Computed values

We ran DFT (r2SCAN) on Fe48Sn15As (space group Fmm2, No. 42) and found that its net spin moment is 1.99 μ_B/atom. We ran r2SCAN+U on Cu7Cr8SnO32 (space group P-1) and found that its net spin moment is 0.10 μ_B/atom. When LaCu2Ge2 (space group I4/mmm, No. 139) is calculated with DFT (r2SCAN), the net spin moment is 0.00 μ_B/atom. We ran revTPSS on Sc5TiN6 (space group C2/m, No. 12) and found that its net spin moment is 0.00 μ_B/atom. When BaAg12 (space group I4/mmm, No. 139) is calculated with DFT (r2SCAN), the net spin moment is 0.00 μ_B/atom. We ran r2SCAN+rVV10 on titanyl sulfate (space group C2/c, No. 15) and found that its net spin moment is 0.00 μ_B/atom. We ran BEEF-vdW on Ag4Zn3Al2 (space group P-1, No. 2) and found that its net spin moment is 0.00 μ_B/atom. We ran DFT (r2SCAN) on LaNi2Si (space group Cmcm, No. 63) and found that its net spin moment is 0.00 μ_B/atom.